DFT results

According to DFT (r2SCAN), a single S atom inserted into amorphous TaN (in one cell, at the most stable site, with nearby atoms Ta 2.49, Ta 2.56, Ta 2.56, Ta 2.57, Ta 2.58, N 2.84, N 2.86, Ta 3.13 Å away) (remark: a most stable site has a host atom moved to another place, and a lower one may have been missed; a learned potential made the glass) has a S vibrational frequency (frozen host, lowest of three modes) of 234 cm-1, a middle of the three S normal-mode frequencies in a rigid host of 324 cm-1 and a vibrational frequency ν_max of S (highest of 3 modes, fixed host) of 358 cm-1.